Computed values

TaMoN2 in P-3m1, under biaxial strain of +1.6% in the (10-10) plane, other dimensions fixed / PET-OMAD-S (machine-learned potential) / E_strain: 13.33 meV/atom / average in-plane stress (σxx + σyy)/2 (tensile > 0): 12.66 GPa